Q: What does HSE06 give for an Os interstitial in elemental silicon-I (charge -1, spin 1/2, about D2d symmetry, nucleus: Si with 4 Si at 2.35 to 2.38 Å and 1 Os at 2.70 Å, 2.7 Å from the atom with the most spin, mean of 4 alike)?
A: The spin density integrated over the atom's Voronoi cell is 0.008 electrons, the s contribution to the site's PAW-sphere spin magnetisation is -0.001 electrons, the local p-channel spin population (PAW-sphere projection) is -0.007 electrons and the atomic d spin population ρd (PAW sphere) is 0.006 electrons.